ωB97M-V/SMD//B3LYP-D4 gives the aqueous cleavage of the Si-O bond of Si(OH)3-OSiH3 (a cluster model of SiO2) by F⁻ with NH4⁺ (3 further explicit waters, etchant at 1 mol/L, its parts already together, associative path) (remark: this method missed its lab check) a gas-phase electronic component of the free-energy barrier at 25 °C of -58.7 kJ mol⁻¹, a solvation part of ΔG_act (continuum model, T = 25 °C) of 45.4 kJ mol⁻¹, a vibrational zero-point term in the activation Gibbs energy at T = 25 °C of 13.6 kJ mol⁻¹, a thermal enthalpy contribution to ΔG‡ at 25 °C of -3.5 kJ mol⁻¹ and a contribution of the entropy of activation to ΔG‡ at 25 °C (−TΔS‡) of 63.0 kJ mol⁻¹.
ωB97M-V/SMD//B3LYP-D4 predicts that the silicon nitride wet-etch step in which aqueous HF with H3PO4 breaks the Si-N bond of the model cluster Si(NH2)2(OH)-NHSiH3 (explicit solvation by 3 extra waters, 1 molar etchant in preassociated form, associative channel) (remark: this method missed its lab check; the vibrations don't confirm a saddle; probably overstates the barrier, as another protonated group would leave first; ωB97M-V's Si-N barriers are far below those from measured etch rates) has a gas-phase electronic component of the free-energy barrier at 25 °C of 136.4 kJ mol⁻¹, a solvation part of ΔG_act (continuum model, T = 25 °C) of -68.7 kJ mol⁻¹, a vibrational zero-point term in the activation Gibbs energy at T = 25 °C of 0.9 kJ mol⁻¹, a thermal enthalpy contribution to ΔG‡ at 25 °C of -2.1 kJ mol⁻¹ and a contribution of the entropy of activation to ΔG‡ at 25 °C (−TΔS‡) of 3.0 kJ mol⁻¹.
ωB97M-V/SMD//B3LYP-D4 gives HF-induced splitting of In(OH)2(H2O)-NHIn(OH)2(H2O) (InN model cluster) at its In–N bond with H3O⁺ as co-reactant under aqueous conditions (extra explicit H2O: 3, etchant: 1 mol/L, preassociated, pathway: metal binds incoming ligand first) (remark: this method missed its lab check; the metal has fewer neighbors than in many solids, so may react far more easily than its film; the metal may hold too few waters; ωB97M-V's barriers on metals are below measured ones; forms with a further bridge, which can be much lower, were left out) a gas-phase electronic component of the free-energy barrier at 25 °C of 87.6 kJ mol⁻¹, a solvation part of ΔG_act (continuum model, T = 25 °C) of -10.4 kJ mol⁻¹, a vibrational zero-point term in the activation Gibbs energy at T = 25 °C of -7.1 kJ mol⁻¹, a thermal enthalpy contribution to ΔG‡ at 25 °C of -0.5 kJ mol⁻¹ and a contribution of the entropy of activation to ΔG‡ at 25 °C (−TΔS‡) of 0.1 kJ mol⁻¹.
ωB97M-V/SMD//B3LYP-D4 predicts that hydrolysis of the Ga–N bond in the GaN cluster model GaCl2(H2O)-NH2 by H2O in aqueous solution (3 extra explicit H2O, pure water, hydrolysis reaction) (remark: this method missed its lab check; the metal has fewer neighbors than in many solids, so may react far more easily than its film; the metal may hold too few waters; ωB97M-V's barriers on metals are below measured ones) has a gas-phase electronic component of the free-energy barrier at 25 °C of -50.3 kJ mol⁻¹, a solvation part of ΔG_act (continuum model, T = 25 °C) of 59.7 kJ mol⁻¹, a vibrational zero-point term in the activation Gibbs energy at T = 25 °C of -0.3 kJ mol⁻¹, a thermal enthalpy contribution to ΔG‡ at 25 °C of 2.6 kJ mol⁻¹ and a contribution of the entropy of activation to ΔG‡ at 25 °C (−TΔS‡) of 37.6 kJ mol⁻¹.
ωB97M-V/SMD//B3LYP-D4 predicts that the aqueous cleavage of the Si-N bond of Si(NH2)2-NH in the ring Si(NH2)2NH(SiH2NH) (a cluster model of silicon nitride) by acid hydrolysis with H3O⁺ (3 further explicit waters, etchant at 1 mol/L, associative path) (remark: this method missed its lab check; probably overstates the barrier, as another protonated group would leave first; ωB97M-V's Si-N barriers are far below those from measured etch rates) has a gas-phase electronic component of the free-energy barrier at 25 °C of 35.3 kJ mol⁻¹, a solvation part of ΔG_act (continuum model, T = 25 °C) of -4.2 kJ mol⁻¹, a vibrational zero-point term in the activation Gibbs energy at T = 25 °C of -10.7 kJ mol⁻¹, a thermal enthalpy contribution to ΔG‡ at 25 °C of -3.1 kJ mol⁻¹ and a contribution of the entropy of activation to ΔG‡ at 25 °C (−TΔS‡) of 5.8 kJ mol⁻¹.
ωB97M-V/SMD//B3LYP-D4 gives the cleavage of the Si–Si bond in the Si cluster model Si(SiH3)2(OH)-SiH3 by HF in water (3 additional explicit water molecules, 1 M etchant, associative mechanism) (remark: this method missed its lab check) a gas-phase electronic component of the free-energy barrier at 25 °C of 81.5 kJ mol⁻¹, a solvation part of ΔG_act (continuum model, T = 25 °C) of -39.2 kJ mol⁻¹, a vibrational zero-point term in the activation Gibbs energy at T = 25 °C of 2.4 kJ mol⁻¹, a thermal enthalpy contribution to ΔG‡ at 25 °C of 0.8 kJ mol⁻¹ and a contribution of the entropy of activation to ΔG‡ at 25 °C (−TΔS‡) of 47.7 kJ mol⁻¹.
ωB97M-V/SMD//B3LYP-D4 gives the cleavage of the Si–O bond in Si(CH3)3-OSi(CH3)3 by aqueous OH⁻ (3 additional explicit water molecules, 1 M etchant, associative mechanism) (remark: this method missed its lab check) a gas-phase electronic component of the free-energy barrier at 25 °C of -39.9 kJ mol⁻¹, a solvation part of ΔG_act (continuum model, T = 25 °C) of 50.1 kJ mol⁻¹, a vibrational zero-point term in the activation Gibbs energy at T = 25 °C of 15.6 kJ mol⁻¹, a thermal enthalpy contribution to ΔG‡ at 25 °C of -1.7 kJ mol⁻¹ and a contribution of the entropy of activation to ΔG‡ at 25 °C (−TΔS‡) of 58.5 kJ mol⁻¹.
ωB97M-V/SMD//B3LYP-D4 predicts that the aqueous cleavage of the Si-N bond of Si(NH2)3-NHSiH3 (a cluster model of silicon nitride) by acetic acid (3 additional explicit water molecules, 1 M etchant, associative mechanism) (remark: this method missed its lab check; probably overstates the barrier, as another protonated group would leave first; ωB97M-V's Si-N barriers are far below those from measured etch rates) has a gas-phase electronic component of the free-energy barrier at 25 °C of 114.8 kJ mol⁻¹, a solvation part of ΔG_act (continuum model, T = 25 °C) of -28.1 kJ mol⁻¹, a vibrational zero-point term in the activation Gibbs energy at T = 25 °C of -0.6 kJ mol⁻¹, a thermal enthalpy contribution to ΔG‡ at 25 °C of -3.7 kJ mol⁻¹ and a contribution of the entropy of activation to ΔG‡ at 25 °C (−TΔS‡) of 9.1 kJ mol⁻¹.
ωB97M-V/SMD//B3LYP-D4 predicts that the aqueous cleavage of the Si-N bond of Si(NH2)3-N(SiH3)2 (a cluster model of silicon nitride) by OH⁻ with N(CH3)4⁺ (3 further explicit waters, etchant at 1 mol/L, its parts already together, associative path) (remark: this method missed its lab check; ωB97M-V's Si-N barriers are far below those from measured etch rates) has a gas-phase electronic component of the free-energy barrier at 25 °C of -39.2 kJ mol⁻¹, a solvation part of ΔG_act (continuum model, T = 25 °C) of 15.1 kJ mol⁻¹, a vibrational zero-point term in the activation Gibbs energy at T = 25 °C of 21.3 kJ mol⁻¹, a thermal enthalpy contribution to ΔG‡ at 25 °C of -5.3 kJ mol⁻¹ and a contribution of the entropy of activation to ΔG‡ at 25 °C (−TΔS‡) of 65.2 kJ mol⁻¹.
ωB97M-V/SMD//B3LYP-D4 predicts that the aqueous cleavage of the Si-Si bond of SiH2(OH)-Si(SiH3)(GeH3)2 (a cluster model of SiGe) by OH⁻ (3 further explicit waters, etchant at 1 mol/L, direct path with no adduct) (remark: this method missed its lab check) has a gas-phase electronic component of the free-energy barrier at 25 °C of 59.3 kJ mol⁻¹, a solvation part of ΔG_act (continuum model, T = 25 °C) of 14.2 kJ mol⁻¹, a vibrational zero-point term in the activation Gibbs energy at T = 25 °C of -7.7 kJ mol⁻¹, a thermal enthalpy contribution to ΔG‡ at 25 °C of -4.2 kJ mol⁻¹ and a contribution of the entropy of activation to ΔG‡ at 25 °C (−TΔS‡) of 9.4 kJ mol⁻¹.
ωB97M-V/SMD//B3LYP-D4 gives the attack of HF2⁻ on Si(OH)3-OTi(OH)3 (a cluster representing titanium silicate) that breaks the Si–O bond in water (3 additional explicit water molecules, 1 M etchant, associative mechanism) (remark: this method missed its lab check; the metal has fewer neighbors than in many solids, so may react far more easily than its film; the metal may hold too few waters; forms with a further bridge, which can be much lower, were left out) a gas-phase electronic component of the free-energy barrier at 25 °C of 13.5 kJ mol⁻¹, a solvation part of ΔG_act (continuum model, T = 25 °C) of 26.3 kJ mol⁻¹, a vibrational zero-point term in the activation Gibbs energy at T = 25 °C of 3.5 kJ mol⁻¹, a thermal enthalpy contribution to ΔG‡ at 25 °C of -4.8 kJ mol⁻¹ and a contribution of the entropy of activation to ΔG‡ at 25 °C (−TΔS‡) of 10.9 kJ mol⁻¹.
ωB97M-V/SMD//B3LYP-D4 gives the Ge–H oxidation reaction of Ge(GeH3)(OH)2-H (a model cluster for germanium) with the HO2⁻ ion in aqueous solution (explicit solvation by 3 extra waters, 1 molar etchant, oxidation in more than one elementary step) (remark: this method missed its lab check; probably too high, as this functional overestimates saddles with a long O-O bond; ωB97M-V's barriers for Ge and SiGe are far above those from measured etch rates) a gas-phase electronic component of the free-energy barrier at 25 °C of -31.9 kJ mol⁻¹, a solvation part of ΔG_act (continuum model, T = 25 °C) of 82.7 kJ mol⁻¹, a vibrational zero-point term in the activation Gibbs energy at T = 25 °C of 3.6 kJ mol⁻¹, a thermal enthalpy contribution to ΔG‡ at 25 °C of -0.3 kJ mol⁻¹ and a contribution of the entropy of activation to ΔG‡ at 25 °C (−TΔS‡) of 52.3 kJ mol⁻¹.